Computed values

At the PBE+D3 level, BiAg2SbO6 [R3] (remark: doubtful: it includes the strain energy of another functional's geometry) shows an E_f of -0.79 eV/atom.
At the PBEsol level, Co4Hf4Si7 [I4/mmm] (+2% uniaxial strain along [001], other dimensions held) shows a density of states within about 0.4 eV of the Fermi energy of 0.473 states/eV per atom and a uniaxial normal stress (compression negative) of 7.155 GPa.
According to PBE, CoMnPr [Ima2] (+2.4% biaxial strain in the (001) plane, other dimensions held) has a nearest-neighbor distance averaged over all atoms of 2.662 Å, a minimum first-shell distance around Mn of 2.427 Å and a longest Mn bond length in the first coordination shell of 2.626 Å.
According to PET-OMat-S (machine-learned potential), PbZnAg4Li2 [R-3m] has an isotropic shear modulus μ (Hill approximation) of 14.97 GPa, a Young's modulus (Voigt–Reuss–Hill average) of 41.33 GPa, an elastic stiffness coefficient c11 of 93.24 GPa, an elastic stiffness coefficient c12 of 41.91 GPa, an elastic stiffness coefficient c13 of 38.29 GPa and an elastic stiffness coefficient c33 of 94.46 GPa.
At the rigid-ion Morse (force field) level, ordered Ba0.5Sr0.5ZrO3 [P4/mmm] (-0.8% uniaxial strain along [100]) shows an average volume per atom of 14.5 Å^3/atom.
At the PBEsol level, wurtzite SiGe [P63mc] (+2.4% uniaxial strain along [11-20]) shows an energy relative to the unstrained structure of 5.478 meV per atom and a uniaxial normal stress (compression negative) of 3.417 GPa.
At the LDA level, InAu2 [I4/mmm] (on the lattice of Au2Al) shows a density of states within about 0.2 eV of the Fermi energy of 0.234 states/eV per atom and an average band velocity magnitude at E_F of 12.43 10⁵ m/s.
At the PBE level, InTl5Y2 [I4/mmm] shows an E_f of -0.26 eV/atom.
According to SevenNet-l3i5 (machine-learned potential), rock-salt LaN [Fm-3m] has an isotropic shear modulus μ (Hill approximation) of 46.06 GPa, a Young's modulus (Voigt–Reuss–Hill average) of 123.3 GPa, an elastic stiffness coefficient c11 of 162.4 GPa, an elastic stiffness coefficient c12 of 109.1 GPa, an elastic stiffness coefficient c44 of 66.43 GPa and a Hill-averaged Poisson ratio of 0.338.
At the LDA (VWN) level, CuIr [P4/mmm] shows a density of states within about 0.2 eV of the Fermi energy of 1.480 states/eV per atom, an average band velocity magnitude at E_F of 3.538 10⁵ m/s, an isotropically averaged Drude plasma energy of 7.538 eV, an intraband plasma energy for polarisation parallel to the basal plane of 8.107 eV, an unscreened plasma frequency along c of 6.249 eV and a direction-averaged ρλ of 4.398 10⁻¹⁶ Ω m².
At the SCAN level, Mn2ReCSn [P4/mmm] (+1% biaxial strain in the (001) plane, other dimensions held) shows a density of states within about 0.2 eV of the Fermi energy of 0.595 states/eV per atom, an electron spin polarization in an energy window around E_F of -66.61 % and a largest local magnetic moment (spin contribution) of 2.877 μB.
At the GFN1-xTB (tight binding) level, SnSi2 [I-4m2] (-0.8% biaxial strain in the (110) plane) (remark: without LO-TO splitting) shows a maximum zone-center phonon frequency (no LO-TO splitting) of 449 cm-1.